DFT results

unsupported w-AlN(0001) film (P6_3mc, 6 cation layers), 3 each of Cl⁻ and H⁺ adsorbed on the positive and negative surfaces, respectively, per 2×2 cell of 33 Å²
functional: r2SCAN on r2SCAN+rVV10 geometries
remark: not checked against measurements
surface formation energy (mean of both faces, relative to the crystal and free HCl at 0 K): 0.07 J/m2
total energy minus the energies of bulk wurtzite (B4, P63mc) and isolated HCl at 0 K: 12.5 meV per cation
total-energy change per pair of compensating surface charges, relative to the bare film, with HCl consumed (negative if favored): -5.212 eV

hydrogen interstitial close to the amorphous Al$_2$O$_3$/amorphous InGa$_3$Zn$_2$O$_8$ interface, 4.0 Å inside a-InGa$_3$Zn$_2$O$_8$ from interface 1, coordinated by 1 O (q = +1) or by 1 Ga and 1 Zn (q = -1), E$_F$ = E$_V$ of a-InGa$_3$Zn$_2$O$_8$, H$_2$ molecule reference
functional: HSE06
remark: one site in one model; includes a wider rearrangement of the stack; not checked against measurements
defect formation energy in charge state 0: 2.88 eV
defect formation energy in charge state -1: 3.68 eV

β-Ga$_2$O$_3$, substitutional Ni impurity at the Ga site, charge 0, spin 1/2, on the Ga site with 6 O at a mean 2.00 Å, about C1 symmetry, nucleus: Ni with 6 O at 1.89 to 2.12 Å, part of the defect and with the most spin
functional: r2SCAN on HSE06 geometries
remark: transition-metal guests' couplings missed their lab check; the orbital term is left out, and may be large
⁶¹Ni anisotropic hyperfine interaction constant b (A$_∥$ = a + 2b): -65.6 MHz

a-Si$_3$N$_4$ with 4.3 NH$_2$/nm² and 4.3 NH/nm², reaction N-H* + TiCl4 → N-TiCl3* + HCl at a full inhibitor layer of acetylacetone (enol) (bound by Hacac + NH2* → C5H7O2* + NH3; 3.4 per nm²), less one molecule per cell,, 1.16 nm² surface unit cell, gas-phase pressure of 10 Pa
functional: transition-state theory on rev-vdW-DF2//r2SCAN+rVV10
remark: not checked against measurements; its edge-sharing tetrahedra may be unusually reactive; one patch of a glass that a learned potential made; the slab has a lower form; with estimated vibrations
log10 of the net rate per site in s⁻¹ at 150 °C, ignoring competing reactions: -15.3
log10 of the net rate per site in s⁻¹ at 250 °C, ignoring competing reactions: -12.6
log10 of the net rate per site in s⁻¹ at 350 °C, ignoring competing reactions: -10.8

tetragonal YAu$_2$Si$_2$ in I4/mmm, tetragonal
functional: r2SCAN
remark: not checked against measurements
electron-phonon coupling constant λ: 0.401
λ$_{tr}$ (∥ a): 0.430
transport electron-phonon coupling constant λ$_{tr}$ along c: 0.388
ω$_{ln}$ (log-averaged phonon frequency): 12.6 meV

a single W adatom at an A step (with a square microfacet) of Al(111)
functional: r2SCAN+rVV10
remark: this method missed its lab check on metal adatoms; one such structure, met by chance
adsorption energy from the free atom, once it has entered or rearranged the surface: -7.825 eV

a 2-atom Cu cluster on bare MgO(100), unreacted with the surface
functional: HSE06+D3(BJ)//r2SCAN+rVV10
remark: the same calculation in r2SCAN+rVV10 missed its lab check
energy of the heaped or upright form less the flat-lying form: -0.22 eV

x = 1.5 composition of a-SiOₓ modeled by Si$_{44}$O$_{66}$, reaction Si-Si + NH3 → Si-NH2 + H-Si of one molecule with one Si-Si bond, one scissile bond of 2.42 Å chosen for a low-energy transition state, 2 O and 2 Si around the attacked Si, 2 O and 2 Si around the leaving Si at 101°, 105° and 125° to the scissile bond
functional: r2SCAN+rVV10
remark: this method missed its lab check on reaction energies; the glass is a bond-switching model
reaction energy ΔE referenced to the isolated molecule and the bare glass, negative if favorable: -0.38 eV

the aqueous cleavage of the Si-C bond of Si(OH)3-CH2SiH3 (a cluster model of SiC or SiCO) by acid hydrolysis with H3O⁺, 3 further explicit waters, etchant at 1 mol/L, dissociative path
functional: PBE0-D3(BJ)/SMD//B3LYP-D4
remark: this method missed its lab check; no saddle was found, so a constrained structure stands in for it; probably too high, as the hydronium must stay beside the bond
free energy of the fourth transition state (forming the Si–O bond) with respect to the isolated reactants at 25 °C: 124.1 kJ/mol

addition MoOF$_4$(g) + HCl(g) → Mo(OH)ClF$_4$(g)
functional: ωB97X-D3(BJ)
net charge on the Mo atom in reactant 1 by Hirshfeld partitioning: 1.13 e
r(H-Cl) for the reacting bond of reactant 2: 1.28 Å
H–Cl Mayer bond order in the second reactant (reacting bond): 0.99

gaseous Bi(OMe)2, name: dimethoxobismuth
functional: PBE0-D3(BJ)//ωB97X-D3(BJ)
remark: not checked against measurements
vertical IE: 7.59 eV
adiabatic IP: 7.14 eV
E(neutral) − E(anion) with both at the neutral equilibrium geometry: 1.16 eV
electron affinity (adiabatic): 1.47 eV
first VDE of the corresponding monoanion: 1.53 eV

Si, complex formed by substitutional C and Cl at an interstitial site, charge state +1, C1 symmetry
functional: HSE06 at r2SCAN's lattice
shortest C–Si bond length at the defect (64-site supercell, single k-point): 1.934 Å
Cl–Si separation averaged over 2 neighbours of the defect's chlorine atom (64-site supercell, single-k-point sampling): 2.141 Å